Calculated properties

According to r²SCAN, Ti3Ni3Si2Ge [P-6] (on the lattice of Ti3Pd3Si2Ge) has an electronic density of states near the Fermi level (within about 0.2 eV) of 0.649 states/eV per atom.

According to r²SCAN, Sn2H4O2SSe [Pc] has a harmonic average of the effective mass of holes over crystal directions of 1.312 m_0.

At the PBEsol level, hexagonal SrNiO3 [P63/mmc] (+3% uniaxial strain along [1-100]) shows a volume per atom of 11.9 Å^3/atom.

According to DD-PBE0, Na2AlH5 [P4/mmm] (+1.2% (110) biaxial strain) has a strong-absorption onset (α = 10 μm⁻¹) of 7.246 eV, a power reflection coefficient at 589 nm of 5.561 %, a n(589 nm) of 1.617, an optical extinction coefficient at a wavelength of 589 nm of 0.000, a n(193 nm) of 2.002 and an optical extinction coefficient at a wavelength of 193 nm of 0.021.

According to mBJ, GaO [Imm2] (remark: doubtful) has a harmonic average of the effective mass of holes over crystal directions of 0.748 m_0.

According to LDA, PbCdSSe [Cm] (remark: doubtful: it includes the strain energy of another functional's geometry) has a ΔH_f of -0.59 eV/atom.

At the PBEsol level, In4NPSb2 [R3m] (-1.5% (0001) biaxial strain) shows a volume per atom of 26.5 Å^3/atom.

At the PBEsol+DMFT level, Ti3SbO2 [P-3m1] (under 6 GPa) shows a largest screened d-shell local moment in the paramagnetic phase of 0.289 μ_B, a largest instantaneous d-shell moment m_inst of 1.618 μ_B and a QP mass enhancement of 1.347.

At the HSE06 level, La4Ni3PtO10 [P-1] shows a calculated density of 7.634 g/cm³, an average nearest-neighbour interatomic distance of 2.040 Å, a unit-cell parameter a of 5.587 Å, a unit-cell edge length b of 5.614 Å, a cell length c of 7.591 Å and a ⟨d_NN⟩ (Pt site, 4-fold coordination) of 2.010 Å.

According to HSE06, LiTiPtGa [P-43m] has a calculated energy gap of 0.00 eV.

According to r²SCAN, Ru2IrO6 [P-3m1] (under biaxial strain of +1.6% in the (0001) plane, other dimensions fixed) (remark: doubtful) has an energy difference ΔE with respect to the unstrained lattice of 10.20 meV per atom.

According to PBEsol, VPbO2 [R-3m] has a ΔH_f of -1.64 eV/atom.

At the SevenNet-0 (machine-learned potential) level, TiNbAlC [P-3m1] (17% unlike-species pairs, P-3m1 ordering) shows a ΔH_f of -0.68 eV/atom.

At the r2SCAN+D3(BJ) level, Zr3STe5 [P3m1] shows an electronic density of states near the Fermi level (within about 0.2 eV) of 0.189 states/eV per atom.

At the HSE06 level, BaPtGe3 [I4mm] (remark: doubtful: it includes the strain energy of another functional's geometry) shows a ΔH_f of -0.69 eV/atom.

According to HSE06, K2TeF2Cl4 [I4/mmm] has a ΔH_f of -1.65 eV/atom.

At the r²SCAN level, NiZn3 [I4/mmm] shows a volume per atom of 12.6 Å^3/atom.

According to PBEsol, SrPdAl2 [P21/m] (remark: doubtful: it relaxed to a cell whose proportions differ from the given one's by over 8%) has a volume per atom of 21.8 Å^3/atom.

According to r²SCAN, Ni4P2O9 [Pnma] has a largest on-site spin moment of 1.688 μ_B.

At the LDA level, Co3Ga [I4/mmm] shows an electronic density of states near the Fermi level (within about 0.2 eV) of 1.599 states/eV per atom, an average electron speed at the Fermi level of 1.886 10⁵ m/s, a spin polarisation of the electronic states near the Fermi level of -64.64 % and a largest on-site spin moment of 1.383 μ_B.

According to HSE06, Rb2SBr4 [I4/mmm] has an elastic tensor component C33 of 17.19 GPa, an elastic tensor component C44 of 4.93 GPa, a ν (Hill average) of 0.261, a v_L (polycrystal) of 2.245 km s⁻¹, a polycrystalline transverse sound velocity of 1.276 km s⁻¹ and a θ_D from elastic constants of 124.5 K.

At the Stillinger-Weber (force field) level, CdZnSe2 [P3m1] (-2.4% (0001) biaxial strain) shows an energy difference ΔE with respect to the unstrained lattice of 11.89 meV per atom and an avg. in-plane stress (+ = tension) of -3.165 GPa.

According to r²SCAN, Al3PAsSb [P3m1] (cell parameters taken from Ga3PAsSb) has a calculated energy gap of 0.64 eV.

According to LDA, Ta4Ga3Al [Pmm2] (+1.5% strain along the [001] axis, no transverse cell relaxation) has an electronic density of states near the Fermi level (within about 0.2 eV) of 0.245 states/eV per atom.

At the HSE06 level, Mg2HfZrN4 [P2/m] (+1% (001) biaxial strain) shows a calculated energy gap of 2.08 eV.

At the HSE06 level, ZrIr3B [Pm-3m] shows a calculated energy gap of 0.00 eV.

According to r²SCAN, Cr4ZnGa [P4/nmm] (remark: not the ground state; doubtful: the cells may be in different spin or electronic states, so their differences needn't come from the stated change) has an electronic density of states near the Fermi level (within about 0.4 eV) of 0.440 states/eV per atom, a Hill shear modulus of 98.71 GPa, an E_VRH of 239.6 GPa, an elastic tensor component C11 of 258.8 GPa, an elastic tensor component C12 of 98.29 GPa and an elastic tensor component C13 of 87.28 GPa.

At the LDA level, YZnGa [Imm2] (remark: doubtful: it includes the strain energy of another functional's geometry) shows a ΔE (vs. P63/mmc phase) of 7.39 meV per atom.

According to PBEsol, BaGe7P12 [R-3] has a θ_D from elastic constants of 347.8 K.

According to SevenNet-l3i5 (machine-learned potential), SrCuO2 [Cmmm] has a lowest optical phonon frequency at Γ (imaginary shown as negative) of 92.53 cm⁻¹.

At the MACE-MPA-0+D3(BJ) (machine-learned potential) level, C18H8N4O2 [C2/m] (under 4 GPa) shows a lowest optical phonon frequency at Γ (imaginary shown as negative) of 81.98 cm⁻¹.

According to PET-OMat-S (machine-learned potential), CaCo2Ga2 [I4/mmm] (cell parameters taken from CaCo2Si2) has a bulk modulus of 138 GPa.